First-principles data

crystal  space group  case  theory  remark  result
ordered Hg0.8Cd0.2Te  P3m1  neutral Vac_Cd defect, Cd-rich growth, 1b site at fractional coordinates 1/3, 2/3, 0.1  r²SCAN+rVV10  -  defect formation energy (no ionic relaxation) 2.83 eV
NbNiTe5  Cmcm  neutral Vac_Te defect, Wyckoff position 8f (0, 0.4, 0.07), in the Te-rich limit  r²SCAN+rVV10  -  defect formation energy (no ionic relaxation) 1.96 eV; net magnetic moment change Δμ 0.0 Bohr magnetons
Ag2CdSiSeS3  Cm  neutral S vacancy, site 2a at 0.87 0 0.7, S-rich  r²SCAN  -  defect formation energy (no ionic relaxation) 3.49 eV; net magnetic moment change Δμ 0.0 Bohr magnetons
ordered MgTe0.25Se0.75  R3m  neutral Vac_Se defect, 3a position, fractional coordinates 0, 0, 0.06, selenium-rich environment  r²SCAN+rVV10  -  defect formation energy (no ionic relaxation) 4.90 eV; net magnetic moment change Δμ 0.0 Bohr magnetons
ordered In0.2Al0.8Sb  Imm2  neutral Vac_Al defect, aluminum-rich environment, lattice site 4d at (x, y, z) = (0, 0.4, 1.0)  r²SCAN+rVV10  -  defect formation energy (no ionic relaxation) 3.19 eV
ZrTaN  P4/nmm  neutral Vac_Ta defect, Ta-rich regime  r²SCAN  -  defect formation energy (no ionic relaxation) 3.84 eV; net magnetic moment change Δμ 0.0 Bohr magnetons
BaPtZnSn2  P4/nmm  neutral Vac_Ba defect, Ba-rich regime  r²SCAN  -  defect formation energy (no ionic relaxation) 3.93 eV; net magnetic moment change Δμ 0.0 Bohr magnetons
In2Te  Cmcm  neutral Vac_In defect, Wyckoff position 4c at (0, 0.34, 0.25), In-rich limit  r²SCAN+rVV10  -  defect formation energy (no ionic relaxation) 0.65 eV
ZrTi3N4  Pm-3m  neutral N vacancy, site 1b at 0.5 0.5 0.5, N-rich  r²SCAN  -  defect formation energy (no ionic relaxation) 3.14 eV; net magnetic moment change Δμ 0.0 Bohr magnetons
molybdenum iron boride  P4/mbm  neutral Vac_Mo defect, Mo-rich regime  r²SCAN  -  defect formation energy (no ionic relaxation) 3.40 eV; net magnetic moment change Δμ 0.0 Bohr magnetons
Zn3MoN4  Pmn21  neutral Vac_N defect, 2a position, fractional coordinates 0, 0.83, 0.15, nitrogen-rich environment  r²SCAN  -  defect formation energy (no ionic relaxation) 3.02 eV; net magnetic moment change Δμ 1 Bohr magnetons
SrTa2O6  Pnma  neutral Sr vacancy, Sr-rich  r²SCAN  -  defect formation energy (no ionic relaxation) 11.84 eV; net magnetic moment change Δμ 2 Bohr magnetons
ErPt2Si2  P4/nmm  neutral Vac_Si defect, Si-rich growth, Wyckoff site 2b at x = 0.75, y = 0.25, z = 0.5  r²SCAN  -  defect formation energy (no ionic relaxation) 1.32 eV; change in net magnetisation with 4f moments omitted 0.0 Bohr magnetons
Ba3MgIr2O9  P63/mmc  neutral Mg vacancy, Mg-rich  r²SCAN  Another defect let the crystal relax to a form that is 5 meV per atom lower, so the crystal may be unstable, though in a metal so small a gain may come from the sampling of k-points  defect formation energy (no ionic relaxation) 7.22 eV; net magnetic moment change Δμ 0.0 Bohr magnetons
Sr3Ga2O6  I4/mmm  neutral Vac_Sr defect, Wyckoff 4e, x = 0, y = 0, z = 0.18, strontium-rich growth conditions  r²SCAN  -  defect formation energy (no ionic relaxation) 9.70 eV; net magnetic moment change Δμ 0.0 Bohr magnetons
wurtzite zinc selenide  P63mc  neutral Vac_Zn defect, Zn-rich regime  r²SCAN  -  defect formation energy (no ionic relaxation) 3.83 eV; net magnetic moment change Δμ 0.0 Bohr magnetons